First-principles data

orthorhombic Ca2HNPd2 (space group Pmmm, #47)
functional: r2SCAN
atomic volume: 16.0 A^3/atom